[ωB97M-V/SMD//B3LYP-D4] the first transition state in the aqueous cleavage of the Si-Si bond of SiF3-Si(SiH3)(GeH3)2 (a cluster model of SiGe) by water, 3 further explicit waters, in pure water, associative path; at this point: Si-O forms and H transfer: Si-Si Wiberg bond order (bond to the leaving group) = 0.88, IAO atomic charge at the Si centre = 1.70 e, intrinsic atomic orbital (IAO) charge of the departing silicon = -0.19 e, Wiberg bond index (WBI) for the incipient Si–O bond = 0.25
[ωB97M-V/SMD//B3LYP-D4] second transition state in the aqueous cleavage of the Si-Si bond of SiHF-Si on an edge of a ten-atom cage cut from silicon and capped with H, as on a (100) face (a cluster model of silicon) by HF with H3O⁺, 3 further explicit waters, etchant at 1 mol/L, its parts already together, associative path; at this point: Si-Si breaks and 2 H transfers: Si-Si Wiberg bond order (bond to the leaving group) = 0.10, IAO atomic charge at the Si centre = 1.29 e, intrinsic atomic orbital (IAO) charge of the departing silicon = -0.32 e
[ωB97M-V/SMD//B3LYP-D4] INT1 for the aqueous HF2⁻ cleavage of Si-Si in SiH2(SiH3)-SiH3 (cluster model of silicon), 2 further explicit waters, etchant at 1 mol/L, associative path; at this point: adduct: Si-Si Wiberg bond order (bond to the leaving group) = 0.98, IAO atomic charge at the Si centre = 0.40 e, intrinsic atomic orbital (IAO) charge of the departing silicon = 0.35 e, Wiberg bond index (WBI) for the new Si-F bond = 0.24
[ωB97M-V/SMD//B3LYP-D4] first saddle point for oxidation of the Si-Si bond of SiH2(SiH3)-SiH3, a cluster model of silicon, by the HO2⁻ anion in water, 6 further explicit waters, etchant at 1 mol/L, multistep oxidation; at this point: Si-O forms: Si-Si Wiberg bond order (bond to the leaving group) = 0.98, IAO atomic charge at the Si centre = 0.18 e, intrinsic atomic orbital (IAO) charge of the departing silicon = 0.45 e
[ωB97M-V/SMD//B3LYP-D4] second intermediate in the aqueous cleavage of the Si-Si bond of Si(SiH3)3-SiH3 (a cluster model of silicon) by water (helped by NH3), 3 further explicit waters, etchant at 1 mol/L, associative path; at this point: with the bond broken and a new group on the center: Si-Si Wiberg bond order (bond to the leaving group) = 0.03, IAO atomic charge at the Si centre = 0.48 e, intrinsic atomic orbital (IAO) charge of the departing silicon = -0.18 e, Wiberg bond index (WBI) for the new Si-O bond = 0.74
[ωB97M-V/SMD//B3LYP-D4] first intermediate in the aqueous oxidation of the Si-Si bond of Si(OH)3-SiH2PH2 (a cluster model of phosphorus-doped silicon) by peracetic acid, 3 further explicit waters, etchant at 1 mol/L, multistep oxidation; at this point: adduct: Si-Si Wiberg bond order (bond to the leaving group) = 0.81, IAO atomic charge at the Si centre = 1.51 e, intrinsic atomic orbital (IAO) charge of the departing silicon = 0.28 e